Simulation summary

Compound, System, Method, Remark, BE(Pt 4f7/2) relative to the Fermi edge with single-line experimental calibration [eV], Pt 4f7/2 binding energy shift relative to the substrate peak [eV], Initial-state contribution to the Pt 4f7/2 core-level shift relative to the substrate peak [eV], Final-state contribution to the Pt 4f7/2 core-level shift relative to the substrate peak [eV]
pristine Pt(111), "surface Pt atom (bonded to 9 Pt, and to Cl of the adsorbate; level with the adsorbate-free surface's top heavy atom; one of 4 alike) beside the adsorbed product of the step WCl5 → WCl4* + Cl*, coverage 0.94 per nm²", r2SCAN ΔSCF on r2SCAN+rVV10 geometries, "its lab check passed, but had no case like this; the program warned about the relaxation's electronic state; the product may have lower forms", 70.95, -0.11, -0.21, 0.10